Computed values

According to DFT (r2SCAN), CoNbF6 (P42/mcm) has a highest spin magnetic moment among all atomic sites of 2.800 Bohr magnetons.